r²SCAN gives an O atom (bonded to 4 In and 1 Zn; 2.56 Å from the defect) at an O vacancy holding one H (charge +1; as H on metal; the missing O was bonded to 2 In and 1 Ga; nearest metals Ga at 1.8 Å, In at 2.0 Å, In at 2.4 Å, Zn at 3.2 Å and Zn at 3.3 Å) in amorphous InGaZnO4 (cooled at 3 K/ps) (remark: not checked against measurements; a learned potential made the glass; without the cell's charged background, about 0.2 eV higher per unit of positive charge; with the core hole its sign may differ) a ΔE$_{B}$(O 1s, initial state) with respect to the pristine-film O average of 0.40 eV and an O 1s binding energy shift in the initial-state approximation, relative to the same atom without the defect of 0.37 eV.

ωB97M-V//ωB97X-D3(BJ) predicts that gaseous Nb(OH)3 (name: trihydroxoniobium) (remark: not checked against measurements) has a vertical photodetachment energy of the anion of 0.69 eV.

transition-state theory on optB88-vdW//r2SCAN+rVV10 predicts that the reaction [C2H5O]* + Ru(tmm)(CO)3 → [C2H5O]Ru(tmm)(CO)2* + CO (Ru(tmm)(CO)3 = tricarbonyl(trimethylenemethane)ruthenium) at a full inhibitor layer of ethanol (bound by EtOH + OH* → C2H5O* + H2O; 5.9 per nm²), less one molecule per cell, on a-HfO$_{2}$ (6.7 OH/nm²) (1.19 nm² cell, gas at 10 Pa) (remark: not checked against measurements; a higher saddle may lie on the way; from a constrained structure, not a true saddle; one patch of a glass that a learned potential made; the constraint may raise the top; with estimated vibrations) has a log10 of the surface reaction rate constant relative to the adsorbed state, k in s⁻¹, T = 250 °C of -18.4.

r2SCAN on HSE06 geometries predicts that a Cl substitutional in diamond (carbon) (charge -2, spin 1/2, about Cs symmetry, nucleus: C with 4 C at 1.48 to 1.56 Å, 1.48 Å from the atom with the most spin, mean of 2 alike) (remark: in a test radical the isotropic part was over 25% off the all-electron value) has an isotropic ¹³C hyperfine coupling constant of -23.4 MHz and an axial component b of the carbon-13 hyperfine tensor (A∥ = a + 2b) of 0.74 MHz.

harmonic transition-state theory on rev-vdW-DF2 gives the surface step CH$_{3}$C(C)C(CH$_{2}$)CH$_{3}$* + O* → CH$_{3}$C(C)C(CH)CH$_{3}$* + OH* on the (0001) face of ruthenium (remark: this method missed its lab check on barriers) a log10 of the forward rate constant in s⁻¹ at 200 °C, per site at unit coverages of -0.5, a log10 of the forward rate constant in s⁻¹ at 300 °C, per site at unit coverages of 2.0, a log10 of the forward rate constant in s⁻¹ at 400 °C, per site at unit coverages of 3.7 and a log10 of the reverse rate constant in s⁻¹ at 300 °C, per site at unit coverages of 2.5.

r²SCAN predicts that the (20$\bar{2}$3) TB in WC-type TaN (remark: not checked against measurements; a lower structure may exist) has a Griffith work of fracture to the crystal's plain, relaxed surfaces of 4.17 J m-2.

rev-vdW-DF2 gives MoOCl$_{4}$ adsorbed on H-precovered Mo(321) with 10.8 H atoms per nm² (1.11 nm² cell) (remark: it may split as it lands) an adsorbate net charge from Bader charge analysis of -1.92 e, a ΔWF on adsorption of 0.36 eV and an ω$_{max}$ of the adsorbate (harmonic) of 580 cm-1.

transition-state theory on rev-vdW-DF2//r2SCAN+rVV10 gives the etch step (*N)2(*NH)SiF + H2O(g) + H2O(g) → (*N)2SiF(OH)···*NH2 + H2O(g) (H2O adding across the Si-N back bond (to *NH), with a second H2O as the proton's relay) on β-Si$_{3}$N$_{4}$(0001) surface with 6.0 NH$_{2}$ and 6.0 NH groups per nm² (1.50 nm² cell) (remark: r2SCAN+rVV10 missed its lab check on barriers; a lower path may exist) a log10 k (k in s⁻¹) at 25 °C, starting from the adsorbed state of -16.5, a log10 k (k in s⁻¹) at 250 °C, starting from the adsorbed state of -4.6 and a log10 k (k in s⁻¹) at 600 °C, starting from the adsorbed state of 1.7.

RPBE//rev-vdW-DF2 gives the reaction WCl6* → WCl5* + Cl* on Si-terminated tetragonal WSi2(112) (remark: this method puts whole depositions too far uphill) an energy change of the surface reaction, each species adsorbed on its own of -1.09 eV.

PBEsol on rescaled r2SCAN geometries predicts that O migration by the interstitial mechanism in IrSi (Pnma) (remark: not checked against measurements; one hop wasn't confirmed by a DFT saddle, so a barrier may be higher) has a [010] migration barrier ΔE$_{mig}$ without zero-point vibrational energy (ZPVE) of 0.17 eV and a migration energy E$_{m}$ along [010] including r2SCAN ZPE of 0.13 eV.

r²SCAN gives CoNb$_{4}$Si (P4/mcc) a lattice constant a of 6.183 Å and a lattice parameter c of 5.002 Å.

HSE gives an O vacancy with added H near the interface of amorphous HfO2 on amorphous InGaZnO4 (1.1 Å into the amorphous HfO2 from interface 1) (remark: one site in one model; a nearby site is lower; a lower state of another sort isn't counted; a lower structure may be missing; the passivant doesn't stay bonded at the defect; binding against interstitial H probably comes from the glass's unlike sites, not an attraction; includes a wider rearrangement of the stack; not checked against measurements) an E$_{b}$ (positive if bound) vs. interstitial H 5.6 Å into amorphous HfO$_{2}$, E$_{F}$ at mid-gap of amorphous InGaZnO$_{4}$ of 2.29 eV.